Within r2SCAN, Na2SeO4 [Cmcm] is found to have a maximum first-shell O–neighbour separation r_max of 1.664 Å.

Within PBEsol, Pt7Li3 [C2/m] is found to have a D_calc of 16.48 g/cc, an average distance from each atom to its closest neighbor of 2.660 Å, a unit-cell edge length a of 13.79 Å, a b of 3.831 Å, a c of 5.388 Å and a conventional unit cell angle β of 101.0 deg.

Within PET-OMat-S (machine-learned potential), CuSn5Sb4 [I4/mmm] is found to have a V/N of 27.8 Å³/atom.

Within PET-OMat-S (machine-learned potential), InB3N4 [Amm2] is found to have a K0 of 169 GPa.

Within MACE-MPA-0 (machine-learned potential), TiOsFeAl [F-43m] (+2.4% isotropic strain within the (001) plane) is found to have a V/N of 14.0 Å³/atom.

Within MACE-MPA-0 (machine-learned potential), Ru3RhCo3 [R3m] (remark: without LO-TO splitting) is found to have a highest Γ-point phonon frequency of 223 cm^-1.

FeRh2Al3 [P4/mmm] ([100], [001] shear strain component = +3.6%) was studied in WC, where its average DOS within approximately ±0.2 eV of the Fermi level equals 0.523 states/eV per atom.

Within r2SCAN, Pd6Cu2B [Fm-3m] is found to have a R at 589 nm of 62.04 %, an index of refraction n for 589 nm light of 2.206, a k (589 nm) of 3.601 and a k (193 nm) of 1.474.

Within r2SCAN, ScInB2O6 [R-3] is found to have a hole eff. mass (directional harmonic avg.) of 1.560 m_e.

Within r2SCAN, NpIr2 [R-3m] is found to have an average DOS within approximately ±0.4 eV of the Fermi level of 1.109 states/eV per atom and a maximum atom-resolved spin moment of 3.533 Bohr magnetons. When NpIr2 (cubic Laves phase (MgCu2 type), Fd-3m) is measured, the ordered moment is 0.6 μB (for Np, neutron diffraction or Mössbauer).

Within SOGGA, TiGe3 [Cmcm] is found to have an average DOS within approximately ±0.2 eV of the Fermi level of 0.395 states/eV per atom.

Within r2SCAN, CaMgTi4O10 [Amm2] (+0.5% uniaxial strain along [001]) is found to have a hole eff. mass (directional harmonic avg.) of 2.373 m_e, an elastic strain energy of 0.114 meV/atom and an applied uniaxial stress (σ > 0 for tension) of 0.519 GPa.

Sn3Ge12Pb [P3m1] (+0.5% uniaxial strain along [11-20]) was studied in PET-OMat-S (machine-learned potential), where its V/N equals 27.5 Å³/atom.

BaCa3Te4 [Cmmm] was studied in PBEsol, where its K0 equals 38 GPa.

Within PBEsol, Na4CuBr5 [R3m] is found to have a V/N of 31.1 Å³/atom.

Sr2MnGe2OS6 [P-421m] (moments aligned ferromagnetically) was studied in r2SCAN+rVV10, where its formation enthalpy equals -1.54 eV atom⁻¹.

Tm2O2S [P-3m1] was studied in PBEsol+SOC, where its magnetization M equals 0.72 μB per atom.

Within HSE06, CuAl3In2Se8 [P-4] is found to have a calculated band gap Eg of 1.63 eV.

Within HSE06+BSE, RbLiGeF6 [P312] (+1% isotropic strain within the (11-20) plane) is found to have a lowest direct exciton binding energy of 3.213 eV, an excitation energy of the lowest-lying bright excitonic state of 6.319 eV, an optical absorption threshold at 10 per micron of 6.137 eV, a R at 589 nm of 3.243 % and an index of refraction n for 589 nm light of 1.439.

VReFe4 [F-43m] (+2% isotropic strain within the (001) plane) was studied in r2SCAN (remark: doubtful), where its V/N equals 12.8 Å³/atom.

K2PdBr3Cl [Amm2] was studied in PBEsol, where its effective mass of electrons equals 0.77 m_e.

Within PBEsol, FeCo6Pt7 [C2/m] is found to have a V/N of 13.0 Å³/atom.

CuSnZn2O4 [Imm2] (under an applied pressure of 2 GPa) was studied in rev-vdW-DF2, where its average DOS within approximately ±0.2 eV of the Fermi level equals 0.266 states/eV per atom.

Sc4P3Bi [Pm-3m] was studied in PBEsol, where its calculated band gap Eg equals 0.00 eV.